Compound	Space group	System	Theory	Direction-averaged surface stress (tensile positive) [N/m]
Sc2Te3	Fddd	(010) surface, ending in Sc2Te3 over Sc2Te3	r2SCAN+rVV10	0.7